Calculated properties

compound  space group  method  remark  result
Ba3B6O11(OH)2  Pc  r2SCAN  -  powder SHG coefficient 0.41 pm/V; max. d_SHG (all polarizations parallel) 0.76 pm/V; Miller's ratio 0.067 pm/V
YScGe2O7  C2  r2SCAN  signs depend on the cell's orientation  e14 component of the piezoelectric stress tensor 0.21 C/m²; e16 component of the piezoelectric stress tensor 0.24 C/m²; e21 component of the piezoelectric stress tensor -0.11 C/m²; e22 component of the piezoelectric stress tensor -0.44 C/m²; e23 component of the piezoelectric stress tensor -0.50 C/m²; e25 component of the piezoelectric stress tensor 0.13 C/m²